DFT results

DFT-HSE06 predicts that Pb₃ZnSTe₃ [R3m] has an elastic constant C33 of 56.54 GPa, an elastic constant C44 of 0.60 GPa and a Poisson's ratio (Voigt–Reuss–Hill average) of 0.431.
DFT-r2SCAN predicts that TaP [I4₁md] (uniaxially strained by -3.6% along [001], zero transverse strain) has a lowest zone-center optical phonon frequency (negative if imaginary) of 149.2 1/cm.
DFT-PBEsol predicts that Sr3CaO4 [Pm-3m] has a lowest zone-center optical phonon frequency (negative if imaginary) of 68.15 1/cm.
DFT-PBEsol predicts that Al₄BP₄Sb [R3m] (P = 3 GPa) has a lowest zone-center optical phonon frequency (negative if imaginary) of 36.98 1/cm.
DFT-PBEsol predicts that MgCu2SiS4 [Pmn21] (-3.6% biaxial strain in the (010) plane, other dimensions held) (remark: without LO-TO splitting) has an ω_max(Γ) of 554 1/cm.
HSE12s predicts that Ca2La4Sn2CN [I4/mmm] has a volume of 26.6 Å3/atom.
DFT-PBEsol gives Ba₂Ga₄Te₅Se₃ [Pm] an incompressibility of 26 GPa.
TPSS predicts that NbNiGe [F-43m] has a calculated electronic band gap of 0.00 eV.
DFT-PBEsol predicts that Ni₅Ag₃ [Cmmm] has an incompressibility of 174 GPa.
DFT-PBEsol predicts that CsI₂ [C2/m] has a static dielectric constant of 10.9.
SOGGA gives Sr2AuP [Fm-3m] an incompressibility of 52 GPa.
PET-OMat-S (machine-learned potential) gives Ti2Pt2GeSi [R3m] an elastic constant C44 of 56.13 GPa, a Poisson's ratio (Voigt–Reuss–Hill average) of 0.324, a polycrystalline longitudinal sound velocity of 5.104 km s⁻¹, a speed of sound (shear waves, polycrystal) of 2.604 km s⁻¹ and a Debye temperature ΘD from the average sound velocity of 334.6 K.
DFT-PBEsol predicts that Sr2In2PAs [P-6m2] has an enthalpy of formation of -0.48 eV atom⁻¹.
DFT-r2SCAN gives SrLuCuS₃ [Cmcm] an enthalpy of formation of -1.95 eV atom⁻¹.
MS-PBEl gives Ti₄RuPd [P4/mmm] (under biaxial strain of -3% in the (001) plane) a volume of 15.3 Å3/atom.
DFT-r2SCAN predicts that PtSe [R3m] has a volume of 19.3 Å3/atom.
PET-OMAD-S (machine-learned potential) gives Sn₇Si [R3m] a volume of 32.7 Å3/atom.
OFR2 predicts that MgHgC4N4S4 [I-4] (remark: doubtful: it relaxed to a cell whose proportions differ from the given one's by over 8%) has an enthalpy of formation of -0.07 eV atom⁻¹.
DFT-r2SCAN gives AuCu5Sn2 [Amm2] (remark: doubtful) an average DOS within approximately ±0.2 eV of the Fermi level of 0.265 states/eV per atom.
DFT-r2SCAN predicts that Sn₂Pb₂S₃Se [Cm] has a lowest zone-center optical phonon frequency (negative if imaginary) of 27.91 1/cm.
DFT-HSE06 predicts that NaLiZrF₆ [P312] has a calculated smallest direct gap of 9.382 eV, a Hill shear modulus of 16.41 GPa, a Young's modulus E in the Hill approximation of 41.83 GPa, an elastic constant C11 of 63.97 GPa, an elastic constant C12 of 27.92 GPa and an elastic constant C13 of 17.35 GPa.
DFT-HSE06 gives YCd₅ [F4̄3m] (remark: without LO-TO splitting) an ω_max(Γ) of 195 1/cm.
r2SCAN-L gives Ca₂Pd₄SiGeAs₂ [Amm2] an enthalpy of formation of -0.74 eV atom⁻¹.
PBEsol+SOC gives BaMgTl₃ [I4̄m2] an average DOS within approximately ±0.2 eV of the Fermi level of 0.358 states/eV per atom.